DFT results

With PBEsol, we obtain for Na2CrN2 [Ibam] a mass per unit volume of 3.23 g/cm^3, an energy relative to the most stable decomposition products of 29 meV per atom and a density of states at the Fermi energy of 0.65 per eV per atom. With r²SCAN, we obtain for BaLaO2 [P-6m2] a mass per unit volume of 6.78 g/cm^3, an energy relative to the most stable decomposition products of 148 meV per atom, a crystal binding energy relative to isolated atoms of 5.77 eV/atom and a density of states at the Fermi energy of 0.14 per eV per atom. With r²SCAN, we obtain for ScGa$_5$As [Cmcm] a mass per unit volume of 5.49 g/cm^3, an energy relative to the most stable decomposition products of 75 meV per atom, a crystal binding energy relative to isolated atoms of 3.39 eV/atom and a density of states at the Fermi energy of 0.27 per eV per atom. With r²SCAN, we obtain for Cu$_2$Cd$_2$O$_5$ [C2/c] a mass per unit volume of 6.34 g/cm^3, an energy relative to the most stable decomposition products of 50 meV per atom and a crystal binding energy relative to isolated atoms of 3.59 eV/atom. With r2SCAN+rVV10, we obtain for IrSb$_2$O$_5$ [P2$_1$/c] a mass per unit volume of 8.75 g/cm^3, an energy relative to the most stable decomposition products of 100 meV per atom, a crystal binding energy relative to isolated atoms of 4.69 eV/atom and a density of states at the Fermi energy of 0.13 per eV per atom. Calculations on NaAsSe2 [Pc] with r2SCAN+rVV10 yield a mass per unit volume of 4.14 g/cm^3, an energy relative to the most stable decomposition products of -29 meV per atom and a crystal binding energy relative to isolated atoms of 3.04 eV/atom. Calculations on Cs2HgS2 [Pbam] with r2SCAN+rVV10 yield a mass per unit volume of 4.86 g/cm^3, an energy relative to the most stable decomposition products of -57 meV per atom and a crystal binding energy relative to isolated atoms of 2.74 eV/atom. Calculations on TiMn$_2$Rh [P4/mmm] with r²SCAN yield a mass per unit volume of 7.48 g/cm^3, an energy relative to the most stable decomposition products of 55 meV per atom, a crystal binding energy relative to isolated atoms of 4.55 eV/atom and a density of states at the Fermi energy of 0.54 per eV per atom.